Calculated properties

Crystal  Space group  Theory  Result
InAg6Mg5  Immm  HISS  volume 19 Å3/atom
LaGe3  P6_3/mmc  PBEsol+SOC  calculated band gap Eg 0.0 eV